Relaxed structures from a DFT study of these cases:
- the sublimation Nb2(OiPr)8(OMe)2(s) → Nb2(OiPr)8(OMe)2(g); molecular crystal, hypothetical packing copied from the Ta analogue
- the sublimation 1/2 Nb2(OiPr)8(OMe)2(s) → NbC13H31O5(g); molecular crystal, hypothetical packing copied from the Ta analogue
- gaseous Nb2(OiPr)8(OMe)2 in the saturated vapor over solid Nb2(OiPr)8(OMe)2; molecular crystal, hypothetical packing copied from the Ta analogue
- gaseous NbC13H31O5 in the saturated vapor over solid Nb2(OiPr)8(OMe)2; molecular crystal, hypothetical packing copied from the Ta analogue
- gaseous NbC13H31O5, the monomer of Nb2(OiPr)8(OMe)2; hypothetical packing copied from the Ta analogue

They can include metastable forms, forms that only their symmetry keeps from distorting, and reference structures, such as a clean host or a free molecule. Many lattices were held, and may come from another functional.

The crystal (NbC13H31O5), relaxed in rev-vdW-DF2 with the lattice free:
{"group": "P-1", "cell": {"a": 8.96, "b": 9.483, "c": 11.932, "alpha": 109.16, "beta": 97.15, "gamma": 104.8}, "sites": [["C", "2i", 0.0577, 0.7194, 0.0804], ["C", "2i", 0.1083, 0.0548, 0.664], ["C", "2i", 0.1557, 0.504, 0.6918], ["C", "2i", 0.1906, 0.9338, 0.6676], ["C", "2i", 0.1988, 0.8315, 0.5412], ["C", "2i", 0.2201, 0.7749, 0.1662], ["C", "2i", 0.2299, 0.0556, 0.9799], ["C", "2i", 0.2602, 0.6435, 0.1977], ["C", "2i", 0.2699, 0.3353, 0.3257], ["C", "2i", 0.2723, 0.6126, 0.8125], ["C", "2i", 0.3972, 0.2413, 0.4764], ["C", "2i", 0.4001, 0.5447, 0.8473], ["C", "2i", 0.4025, 0.2722, 0.3591], ["H", "2i", 0.0143, 0.0033, 0.391], ["H", "2i", 0.033, 0.8182, 0.0615], ["H", "2i", 0.0362, 0.3303, 0.8788], ["H", "2i", 0.0519, 0.6275, 0.9934], ["H", "2i", 0.0644, 0.5559, 0.6703], ["H", "2i", 0.0788, 0.7706, 0.4823], ["H", "2i", 0.0964, 0.3897, 0.6966], ["H", "2i", 0.1042, 0.1261, 0.7563], ["H", "2i", 0.1256, 0.8559, 0.7097], ["H", "2i", 0.151, 0.9358, 0.9212], ["H", "2i", 0.1537, 0.25, 0.3143], ["H", "2i", 0.1731, 0.1341, 0.6239], ["H", "2i", 0.1732, 0.5946, 0.2439], ["H", "2i", 0.1971, 0.0902, 0.0686], ["H", "2i", 0.2064, 0.6322, 0.8857], ["H", "2i", 0.2147, 0.1382, 0.9359], ["H", "2i", 0.2177, 0.4825, 0.6166], ["H", "2i", 0.2224, 0.8705, 0.2513], ["H", "2i", 0.254, 0.7421, 0.5472], ["H", "2i", 0.2598, 0.5479, 0.1144], ["H", "2i", 0.2692, 0.9042, 0.4987], ["H", "2i", 0.2739, 0.3547, 0.24], ["H", "2i", 0.2802, 0.448, 0.3979], ["H", "2i", 0.2804, 0.1589, 0.4669], ["H", "2i", 0.346, 0.432, 0.8567], ["H", "2i", 0.379, 0.6891, 0.2585], ["H", "2i", 0.4161, 0.3511, 0.5544], ["H", "2i", 0.469, 0.5224, 0.7767], ["H", "2i", 0.4809, 0.6416, 0.63], ["H", "2i", 0.4809, 0.6273, 0.9346], ["H", "2i", 0.4886, 0.1888, 0.4962], ["Nb", "2i", 0.492, 0.9654, 0.8456], ["O", "2i", 0.34, 0.8399, 0.1131], ["O", "2i", 0.3412, 0.7624, 0.808], ["O", "2i", 0.3472, 0.0137, 0.7422], ["O", "2i", 0.3878, 0.1292, 0.2632], ["O", "2i", 0.3917, 0.0593, 0.9969]]}

A free molecule (26 C, 62 H, 2 Nb and 10 O atoms), relaxed in rev-vdW-DF2:
100
pbc="F F F"
H -2.708 -1.845 0.198
H -1.365 -2.787 -0.545
H -1.305 -2.36 1.196
H 2.708 1.845 -0.198
H 1.305 2.36 -1.196
H 1.365 2.787 0.545
H 0.469 -0.533 5.194
H 1.031 -2.228 5.163
H -0.654 -1.84 4.718
H 2.504 -0.696 2.001
H 2.954 -1.569 3.496
H 2.387 0.121 3.595
H 2.336 2.404 2.866
H 2.215 3.254 4.431
H 1.643 4.05 2.937
H -1.579 3.001 4.604
H -0.668 4.404 3.982
H -0.149 3.601 5.493
H -2.099 0.555 4.568
H -3.568 -0.307 5.107
H -3.715 1.241 4.222
H -5.223 0.068 2.48
H -4.598 -1.352 1.601
H -5.045 -1.499 3.324
H -2.045 5.35 -0.8
H -2.11 3.941 -1.893
H -0.588 4.349 -1.043
H -3.883 2.656 1.181
H -4.039 2.889 -0.582
H -4.075 4.306 0.509
H -0.469 0.533 -5.194
H -1.031 2.228 -5.163
H 0.654 1.84 -4.718
H -2.504 0.696 -2.001
H -2.954 1.569 -3.496
H -2.387 -0.121 -3.595
H -2.336 -2.404 -2.866
H -2.215 -3.254 -4.431
H -1.643 -4.05 -2.937
H 1.579 -3.001 -4.604
H 0.668 -4.404 -3.982
H 0.149 -3.601 -5.493
H 2.099 -0.555 -4.568
H 3.568 0.307 -5.107
H 3.715 -1.241 -4.222
H 5.223 -0.068 -2.48
H 4.598 1.352 -1.601
H 5.045 1.499 -3.324
H 2.045 -5.35 0.8
H 2.11 -3.941 1.893
H 0.588 -4.349 1.043
H 3.883 -2.656 -1.181
H 4.039 -2.889 0.582
H 4.075 -4.306 -0.509
H 0.741 -2.311 2.695
H 0.413 1.529 4.205
H -2.553 -1.359 3.062
H -1.694 3.871 1.16
H -0.741 2.311 -2.695
H -0.413 -1.529 -4.205
H 2.553 1.359 -3.062
H 1.694 -3.871 -1.16
O -0.065 -0.455 2.52
O -0.294 2.261 2.421
O -2.613 0.374 1.953
O -1.541 2.137 0.09
O 0.065 0.455 -2.52
O 0.294 -2.261 -2.421
O 2.613 -0.374 -1.953
O 1.541 -2.137 -0.09
O -0.954 -0.791 -0.134
O 0.954 0.791 0.134
C -1.619 -2.014 0.195
C 1.619 2.014 -0.195
C 0.388 -1.492 4.655
C 2.256 -0.835 3.063
C 1.714 3.085 3.465
C -0.573 3.432 4.491
C -3.136 0.306 4.3
C -4.595 -0.833 2.571
C -1.684 4.32 -0.95
C -3.619 3.317 0.343
C -0.388 1.492 -4.655
C -2.256 0.835 -3.063
C -1.714 -3.085 -3.465
C 0.573 -3.432 -4.491
C 3.136 -0.306 -4.3
C 4.595 0.833 -2.571
C 1.684 -4.32 0.95
C 3.619 -3.317 -0.343
C 0.819 -1.329 3.2
C 0.321 2.501 3.678
C -3.177 -0.445 2.973
C -2.103 3.439 0.221
C -0.819 1.329 -3.2
C -0.321 -2.501 -3.678
C 3.177 0.445 -2.973
C 2.103 -3.439 -0.221
Nb -0.855 0.797 1.3
Nb 0.855 -0.797 -1.3

A free molecule (26 C, 62 H, 2 Nb and 10 O atoms), relaxed in rev-vdW-DF2:
100
pbc="F F F"
H -2.065 -2.393 0.888
H -0.505 -3.105 0.34
H -0.587 -2.206 1.889
H 0.505 3.105 -0.34
H 2.065 2.393 -0.888
H 0.587 2.206 -1.889
H 0.565 0.883 5.117
H 1.645 -0.516 5.375
H -0.076 -0.778 4.973
H 2.548 0.746 1.897
H 3.257 0.353 3.495
H 2.185 1.769 3.325
H 1.527 3.615 1.926
H 1.175 4.786 3.228
H 0.412 4.979 1.623
H -1.908 4.98 2.702
H -1.196 4.768 4.328
H -2.408 3.603 3.722
H -2.153 1.187 4.382
H -3.308 0.147 5.263
H -3.902 1.284 4.016
H -5.034 -0.694 2.8
H -4.039 -2.076 2.269
H -4.399 -1.855 4.004
H -4.686 1.337 0.21
H -5.148 2.924 -0.481
H -4.033 2.837 0.92
H -1.705 3.59 -1.97
H -2.189 4.126 -0.336
H -3.317 4.316 -1.716
H -0.565 -0.883 -5.117
H -1.645 0.516 -5.375
H 0.076 0.778 -4.973
H -2.548 -0.746 -1.897
H -3.257 -0.353 -3.495
H -2.185 -1.769 -3.325
H -1.527 -3.615 -1.926
H -1.175 -4.786 -3.228
H -0.412 -4.979 -1.623
H 1.908 -4.98 -2.702
H 1.196 -4.768 -4.328
H 2.408 -3.603 -3.722
H 2.153 -1.187 -4.382
H 3.308 -0.147 -5.263
H 3.902 -1.284 -4.016
H 5.034 0.694 -2.8
H 4.039 2.076 -2.269
H 4.399 1.855 -4.004
H 5.148 -2.924 0.481
H 4.033 -2.837 -0.92
H 4.686 -1.337 -0.21
H 1.705 -3.59 1.97
H 2.189 -4.126 0.336
H 3.317 -4.316 1.716
H 1.386 -1.179 2.983
H -0.089 2.651 3.576
H -2.059 -1.119 3.486
H -3.453 1.814 -1.922
H -1.386 1.179 -2.983
H 0.089 -2.651 -3.576
H 2.059 1.119 -3.486
H 3.453 -1.814 1.922
O 0.037 0.277 2.529
O -0.967 2.675 1.716
O -2.628 0.147 1.966
O -2.127 1.456 -0.408
O -0.037 -0.277 -2.529
O 0.967 -2.675 -1.716
O 2.628 -0.147 -1.966
O 2.127 -1.456 0.408
O -0.672 -1.042 0.159
O 0.672 1.042 -0.159
C -0.972 -2.253 0.855
C 0.972 2.253 -0.855
C 0.799 -0.14 4.779
C 2.361 0.737 2.981
C 0.742 4.242 2.373
C -1.556 4.235 3.434
C -3.079 0.602 4.286
C -4.172 -1.328 3.064
C -4.327 2.35 -0.024
C -2.55 3.665 -1.269
C -0.799 0.14 -4.779
C -2.361 -0.737 -2.981
C -0.742 -4.242 -2.373
C 1.556 -4.235 -3.434
C 3.079 -0.602 -4.286
C 4.172 1.328 -3.064
C 4.327 -2.35 0.024
C 2.55 -3.665 1.269
C 1.153 -0.141 3.293
C -0.44 3.39 2.826
C -2.92 -0.472 3.215
C -3.13 2.285 -0.97
C -1.153 0.141 -3.293
C 0.44 -3.39 -2.826
C 2.92 0.472 -3.215
C 3.13 -2.285 0.97
Nb -1.079 0.858 1.077
Nb 1.079 -0.858 -1.077

A free molecule (13 C, 31 H, 1 Nb and 5 O atoms), relaxed in rev-vdW-DF2:
50
pbc="F F F"
H 2.299 1.903 3.361
H 0.698 2.665 3.121
H 0.817 0.895 3.391
H -2.842 -1.681 1.189
H -2.975 -2.12 2.915
H -1.603 -2.721 1.943
H -1.745 1.478 2.985
H -3.034 0.4 3.587
H -2.96 0.821 1.855
H -2.56 2.521 -0.151
H -3.915 1.837 -1.095
H -2.498 2.532 -1.935
H -1.923 -1.199 -2.255
H -2.117 0.306 -3.195
H -3.528 -0.422 -2.372
H -0.437 -2.961 -0.49
H 0.34 -4.464 0.083
H 1.04 -3.565 -1.296
H 3.301 -3.405 -0.052
H 3.349 -2.654 1.566
H 2.625 -4.274 1.357
H 2.23 3.936 -2.999
H 3.327 3.314 -1.73
H 1.661 3.798 -1.31
H 2.28 0.166 -3.565
H 3.698 1.139 -3.085
H 2.603 1.729 -4.371
H -0.908 -0.846 3.429
H -2.457 0.025 -0.153
H 0.853 -2.515 1.59
H 0.745 1.932 -2.692
O 1.437 1.582 1.519
O -0.494 -0.336 1.498
O -0.726 0.785 -0.968
O 1.607 -1.343 0.072
O 1.831 1.157 -1.157
C 1.301 1.764 2.912
C -2.267 -1.861 2.112
C -2.353 0.594 2.744
C -2.821 1.952 -1.056
C -2.446 -0.232 -2.292
C 0.531 -3.459 -0.325
C 2.75 -3.284 0.893
C 2.284 3.326 -2.084
C 2.647 1.191 -3.411
C -1.461 -0.621 2.493
C -2.133 0.592 -1.047
C 1.393 -2.643 0.631
C 1.804 1.904 -2.359
Nb 0.753 0.361 0.199

A free molecule (13 C, 31 H, 1 Nb and 5 O atoms), relaxed in rev-vdW-DF2:
50
pbc="F F F"
H 4.005 0.376 -1.149
H 2.69 0.193 -2.359
H 3.412 1.81 -2.044
H 0.999 4.058 1.942
H 0.519 4.014 3.666
H -0.7 3.737 2.388
H 2.284 0.685 3.086
H 2.348 2.181 4.06
H 2.768 2.22 2.319
H -2.665 -0.752 -1.331
H -3.67 -0.033 -2.622
H -3.673 0.681 -0.982
H -2.98 2.97 -1.958
H -2.943 2.29 -3.611
H -1.491 3.082 -2.936
H -1.972 0.106 2.193
H -2.132 -1.117 3.487
H -2.468 -1.563 1.788
H -0.729 -3.462 1.932
H 0.95 -3.072 2.395
H -0.347 -3.03 3.625
H -0.255 -3.527 -3.397
H 0.362 -1.967 -4.016
H -1.221 -2.041 -3.19
H 2.388 -2.521 -0.86
H 2.523 -2.317 -2.632
H 1.894 -3.845 -1.951
H -0.021 1.586 3.459
H -1.247 0.593 -2.873
H 0.276 -0.721 2.895
H -0.091 -2.648 -1.04
O 2.159 1.104 -0.565
O 0.346 1.518 1.443
O -1.087 1.364 -0.968
O 0.02 -1.128 0.883
O 0.524 -0.788 -1.61
C 3.11 0.855 -1.582
C 0.346 3.562 2.678
C 2.1 1.77 3.069
C -3.044 0.195 -1.744
C -2.353 2.444 -2.694
C -1.821 -0.955 2.442
C -0.106 -2.817 2.571
C -0.198 -2.446 -3.196
C 1.912 -2.751 -1.825
C 0.646 2.066 2.713
C -1.888 1.108 -2.131
C -0.362 -1.351 2.244
C 0.495 -2.186 -1.862
Nb 0.39 0.473 -0.15
